Calculated properties

Task: estimate the r²SCAN ΔSCF on r²SCAN+rVV10 geometries result for a surface Ru atom (bonded to 6 Al and 4 Ru, and to F of the adsorbate; level with the adsorbate-free surface's top heavy atom) beside reacted ClF3 (split into Cl (on Al and Ru), F (on Al and Ru) and 2 × F (on Al)) on bare (110) face of RuAl (θ = 1.00 nm⁻²) (remark: its lab check passed, but had no case like this; other products may be lower).
Answer: ruthenium 3d5/2 core-electron binding energy shift (ΔCEBE) from the same level in the substrate -0.19 eV, initial-state component of the Ru 3d5/2 binding energy shift with respect to the substrate line -0.06 eV and final-state term of ΔEB(Ru 3d5/2) relative to the substrate peak -0.13 eV